| Crystal | Space group | Case | Theory | 900 K Seebeck coefficient when doped to 1e+18 carriers per cubic centimeter [μV K⁻¹] | 900 K Seebeck coefficient when doped to 1e+19 carriers per cubic centimeter [μV K⁻¹] | 900 K Seebeck coefficient when doped to 1e+20 carriers per cubic centimeter [μV K⁻¹] | 900 K Seebeck coefficient when doped to 1e+21 carriers per cubic centimeter [μV K⁻¹] |
|---|---|---|---|---|---|---|---|
| cubic YOF | F-43m, cubic | positive charge carriers (holes) | r2SCAN + SOC | 991 | 792 | 594 | 396 |